Formula, Symmetry, Case, Theory, Theoretical widest gap near the Fermi level [eV], Theoretical gap between filled and empty levels [eV], Net spin moment of the cell [μB], Largest spin moment on one atom [μB]
SnGe2Si3N8, Pm, "In substituting for Ge (site 1 of 2), 1 in 4", HSE06, 2.368, 0.526, 1, 0.481